## Ti3GeC (space group Cmcm)
r²SCAN results
formation energy: -0.89 eV per atom